First-principles data

LaTaN2O in P4mm by PBEsol → formation energy -2.1 eV/atom